DFT results

Hg3Se2Te (P31m) | Stillinger-Weber (force field) (remark: without LO-TO splitting) | highest phonon wavenumber at q = 0 (without LO–TO splitting): 211 cm⁻¹
Mg2AgGaSeO3 (Cm) | SevenNet-0 (machine-learned potential) (remark: without LO-TO splitting) | highest phonon wavenumber at q = 0 (without LO–TO splitting): 574 cm⁻¹
SrLi4Ge3 (strontium lithium germanide) (P4/mmm) | HSE06 (remark: without LO-TO splitting) | highest phonon wavenumber at q = 0 (without LO–TO splitting): 362 cm⁻¹
Cr2Ru5Rh5 intermetallic (P4mm), P4mm atomic arrangement with 62% mixed pairs | SevenNet-0 (machine-learned potential) (remark: without LO-TO splitting) | highest phonon wavenumber at q = 0 (without LO–TO splitting): 247 cm⁻¹
TaSi5C6 (P-4m2) | GFN1-xTB (tight binding) (remark: without LO-TO splitting) | highest phonon wavenumber at q = 0 (without LO–TO splitting): 765 cm⁻¹
BaHfPb2O6 (barium hafnium lead oxide) (F-43m) | MACE-MPA-0 (machine-learned potential) (remark: without LO-TO splitting) | highest phonon wavenumber at q = 0 (without LO–TO splitting): 736 cm⁻¹
CoPtRu2Al4 intermetallic (P4mm) | PBEsol (remark: without LO-TO splitting) | highest phonon wavenumber at q = 0 (without LO–TO splitting): 388 cm⁻¹
Ta4Os2NiPdSn4 (I-4) | PBEsol (remark: without LO-TO splitting) | highest phonon wavenumber at q = 0 (without LO–TO splitting): 241 cm⁻¹
C2H4N2S2 (P21/c), P = 4 GPa | vdW-DF-cx (remark: without LO-TO splitting) | highest phonon wavenumber at q = 0 (without LO–TO splitting): 2963 cm⁻¹
MgPd5Sn intermetallic (P4/mmm) | PET-OMat-S (machine-learned potential) (remark: without LO-TO splitting) | highest phonon wavenumber at q = 0 (without LO–TO splitting): 242 cm⁻¹
beta-GeS2 (P21/c) | rVV10 (remark: without LO-TO splitting) | highest phonon wavenumber at q = 0 (without LO–TO splitting): 423 cm⁻¹
HfCrAl6 intermetallic (P4/mmm) | r²SCAN (remark: doubtful; without LO-TO splitting) | highest phonon wavenumber at q = 0 (without LO–TO splitting): 351 cm⁻¹
TiSi3O8 (Cmmm) | PBEsol (remark: without LO-TO splitting) | highest phonon wavenumber at q = 0 (without LO–TO splitting): 897 cm⁻¹
WIr2Ga (P4/mmm) | MACE-MPA-0 (machine-learned potential) (remark: without LO-TO splitting) | highest phonon wavenumber at q = 0 (without LO–TO splitting): 173 cm⁻¹
1T-PtSe2 (P-3m1), +2.25% biaxial strain in the (0001) plane, other dimensions held | rev-vdW-DF2 (remark: without LO-TO splitting) | highest phonon wavenumber at q = 0 (without LO–TO splitting): 206 cm⁻¹
KIrF6 (R-3m) | SevenNet-0 (machine-learned potential) (remark: without LO-TO splitting) | highest phonon wavenumber at q = 0 (without LO–TO splitting): 608 cm⁻¹
MgZnMo2As4 (magnesium zinc molybdenum arsenide) (P-3m1) | MACE-MPA-0 (machine-learned potential) (remark: doubtful: it relaxed to a cell whose proportions differ from the given one's by over 8%; without LO-TO splitting) | highest phonon wavenumber at q = 0 (without LO–TO splitting): 249 cm⁻¹
Hf4TiN4 (hafnium titanium nitride) (I4/m) | MACE-MPA-0 (machine-learned potential) (remark: without LO-TO splitting) | highest phonon wavenumber at q = 0 (without LO–TO splitting): 523 cm⁻¹
NbTiCSi (R3m) | PET-MAD-S 1.6 (machine-learned potential) (remark: without LO-TO splitting) | highest phonon wavenumber at q = 0 (without LO–TO splitting): 639 cm⁻¹
MgIrLi2 (F-43m) | r²SCAN (remark: without LO-TO splitting) | highest phonon wavenumber at q = 0 (without LO–TO splitting): 401 cm⁻¹
HfZr intermetallic (P-6m2), (0001) biaxial strain, ε = +2% | PBEsol (remark: without LO-TO splitting) | highest phonon wavenumber at q = 0 (without LO–TO splitting): 140 cm⁻¹
CaAuAs (calcium gold arsenide) (P-6m2) | LDA (remark: without LO-TO splitting) | highest phonon wavenumber at q = 0 (without LO–TO splitting): 208 cm⁻¹
Ir3Cu5 intermetallic (P4mm) | SevenNet-l3i5 (machine-learned potential) (remark: without LO-TO splitting) | highest phonon wavenumber at q = 0 (without LO–TO splitting): 213 cm⁻¹
Ge3Sn3Se4Te2 (C2/m) | PET-OMAD-S (machine-learned potential) (remark: without LO-TO splitting) | highest phonon wavenumber at q = 0 (without LO–TO splitting): 149 cm⁻¹